Relaxed structures from a DFT study of the aqueous cleavage of the Si-N bond of Si(OH)3-NHSiH3 (a cluster model of silicon nitride) by water; 4 further explicit waters

They can include metastable forms and fragments. Learned potentials proposed many of the starting structures.

The reactants' complex (17 H, 1 N, 8 O and 2 Si atoms, singlet), relaxed in B3LYP-D4 in a continuum of water:
28
pbc="F F F"
O 1.105 -0.557 -1.109
Si 1.277 -0.214 0.492
O 1.596 1.393 0.608
O -0.074 -0.61 1.337
N 2.564 -1.112 1.165
Si 2.887 -1.513 2.818
O -0.783 -2.338 -1.776
O -2.615 -0.296 -1.662
O -2.203 0.998 0.726
O -0.526 2.834 -0.395
O -0.464 1.268 -2.601
H 0.486 -1.303 -1.341
H 0.897 2.012 0.287
H -0.88 -0.056 1.199
H 3.234 -1.48 0.487
H 2.418 -2.875 3.192
H 2.192 -0.534 3.687
H 4.35 -1.461 3.072
H -1.532 -1.695 -1.717
H -0.964 -3.002 -1.093
H -2.626 0.142 -0.777
H -3.54 -0.368 -1.941
H -2.859 1.286 1.378
H -1.73 1.812 0.423
H -0.583 3.792 -0.528
H -0.529 2.417 -1.298
H -1.303 0.78 -2.45
H 0.205 0.681 -2.185

The products' complex (17 H, 1 N, 8 O and 2 Si atoms, singlet), relaxed in B3LYP-D4 in a continuum of water:
28
pbc="F F F"
O -1.538 2.726 -2.023
Si -0.963 1.508 -1.085
O 0.559 1.875 -0.613
O -1.05 0.205 -2.049
N 0.686 -1.843 -1.545
Si 2.319 -1.423 -2
O -2.356 -1.32 1.051
O -1.91 1.274 0.24
O -0.904 2.03 2.602
O 1.297 0.655 1.693
O 0.28 -1.836 1.482
H -1.696 3.585 -1.605
H 0.912 1.431 0.2
H -0.417 -0.56 -1.864
H 0.28 -2.628 -2.06
H 2.303 -0.946 -3.404
H 2.769 -0.339 -1.097
H 3.284 -2.551 -1.904
H 0.562 -2.023 -0.541
H -2.699 -1.842 0.31
H -1.597 1.641 1.114
H 0.998 -0.293 1.667
H -0.7 -1.714 1.376
H -0.725 2.978 2.697
H 2.216 0.645 2.001
H -0.025 1.616 2.434
H 0.391 -2.45 2.223
H -2.275 -0.401 0.702

An intermediate (17 H, 1 N, 8 O and 2 Si atoms, singlet), relaxed in B3LYP-D4 in a continuum of water:
28
pbc="F F F"
O -0.381 -2.065 0.877
Si 0.167 -0.491 0.96
O 0.648 0.279 -0.352
O 0.21 0.237 2.46
N 1.962 -1.225 1.327
Si 2.866 -1.629 -0.181
O 0.364 2.845 -0.601
O -2.714 -0.759 -1.502
O -1.867 2.744 0.9
O -1.726 0.096 0.808
O -0.298 -0.441 -2.658
H -1.334 -2.195 0.775
H 1.125 3.267 -0.175
H -0.607 0.654 2.768
H 1.896 -2.031 1.959
H 3.491 -0.4 -0.698
H 3.92 -2.598 0.206
H 1.95 -2.265 -1.144
H 0.515 1.845 -0.498
H -1.061 2.92 0.341
H -1.884 -0.675 -2.046
H -3.354 -0.156 -1.91
H -1.839 1.093 0.845
H -2.613 3.113 0.403
H -2.154 -0.191 -0.055
H 2.483 -0.515 1.856
H 0.11 -0.178 -1.765
H 0.127 -1.279 -2.896

An intermediate (17 H, 1 N, 8 O and 2 Si atoms, singlet), relaxed in B3LYP-D4 in a continuum of water:
28
pbc="F F F"
O 0.195 -2.504 0.232
Si 0.752 -0.963 0.518
O 0.716 0.152 -0.674
O 1.51 -0.62 1.96
N 2.499 -1.556 -0.158
Si 3.623 -0.234 -0.666
O -2.943 1.049 -1.88
O -2.953 -1.041 -0.213
O -1.098 2.039 1.747
O -0.901 -0.48 1.263
O -0.885 2.137 -0.777
H -0.701 -2.72 0.526
H 0.06 0.949 -0.705
H 0.943 -0.337 2.691
H 2.326 -2.176 -0.959
H 3.468 0.912 0.245
H 4.996 -0.783 -0.561
H 3.32 0.104 -2.068
H -2.703 0.786 -2.781
H -1.042 2.22 0.73
H -3.013 -0.284 -0.864
H -3.789 -1.032 0.278
H -1.004 0.5 1.544
H -1.988 2.307 2.022
H -1.726 -0.7 0.707
H 2.937 -2.161 0.547
H -0.481 2.907 -1.199
H -2.119 1.53 -1.506

An intermediate (17 H, 1 N, 8 O and 2 Si atoms, singlet), relaxed in B3LYP-D4 in a continuum of water:
28
pbc="F F F"
O 0.899 -0.195 0.077
Si -0.174 -0.045 1.354
O -1.813 -0.007 1.024
O 0.368 -0.42 2.894
N -0.373 -2.057 1.156
Si 1.132 -3.015 0.927
O 1.964 2.061 -1.069
O -0.577 3.068 -0.822
O -1.95 1.278 -2.44
O -0.369 -0.961 -2.243
O -0.086 1.683 1.526
H 0.157 -0.74 -1.438
H -2.19 0.884 1.035
H 0.546 0.354 3.448
H -1.005 -2.216 0.362
H 2.232 -2.396 1.688
H 1.421 -3.07 -0.518
H 0.874 -4.381 1.442
H 2.206 1.864 -1.987
H 1.318 0.632 -0.268
H 1.092 2.526 -1.123
H -1.106 2.451 -1.382
H -2.81 1.031 -2.07
H -1.409 0.449 -2.403
H 0.281 -1.05 -2.955
H -0.895 -2.387 1.975
H 0.784 2.04 1.757
H -0.519 2.62 0.055
